Calculated properties

r2SCAN+rVV10+SOC predicts that W2TiMoS8 (space group P3m1) has a density of electronic states g(E) within roughly 0.4 eV on either side of the Fermi level of 0.139 states/eV per atom.

r2SCAN+D4 gives a Ce_Th center in a sheet of Th2S2SeH2 (25% Ce substitution) (remark: doubtful) an ionisation energy of 7.5 eV.

DFT (PBEsol) gives HfZrIr4 (space group F-43m) an incompressibility of 275 GPa.

vdW-DF2 predicts that the (10-11) surface of Ti2N (space group P-31m) (12.9 Å film) has a computed VBM–CBM gap of 0.0 eV.